First-principles data

With r2SCAN, we obtain for the LiNbO3-type lithium tantalate(11-20) surface (5.2 Å film) a valence band maximum below the vacuum level of 6.59 eV.

With MACE-MPA-0 (machine-learned potential), we obtain for ordered InP0.5Sb0.5 [R3m] a c44 of 15.99 GPa.

With r2SCAN, we obtain for In3NAs2 [P3m1] a lattice parameter a of 4.052 Å and a c of 10.08 Å.

With PET-OMAD-S (machine-learned potential), we obtain for Ge incorporated on the Bi sublattice (Ge_Bi) in wittichenite (Cu3BiS3) (1 in 4) an energy of substitution of 0.23 eV.